With r²SCAN, we obtain for LiZnBO3 in P-1 a mean electron mass of 0.52 electron masses. With r²SCAN, we obtain for CsY2TlTe4 in P-6m2 a mean electron mass of 0.56 electron masses. With GGA-PBEsol, we obtain for Ag2In2GeO6 in C2/m a mean electron mass of 0.40 electron masses. Calculations on NaAgZnSiTe4 in I-4 with GGA-PBEsol yield a mean electron mass of 0.12 electron masses. Calculations on ordered Al1.5Ga0.5S3 in P1 with GGA-PBEsol yield a mean electron mass of 0.36 electron masses. With GGA-PBEsol, we obtain for RbAgS in P6_3/mmc (remark: doubtful: the gap is so narrow that the bands may be inverted) a mean electron mass of 0.07 electron masses. Calculations on Ga3BiSeTe5 in Cm with r2SCAN+rVV10 (remark: doubtful: the gap is so narrow that the bands may be inverted) yield a mean electron mass of 0.36 electron masses. Calculations on SrMgTi2SnO8 in Cm with LAK (remark: doubtful) yield a mean electron mass of 2.17 electron masses.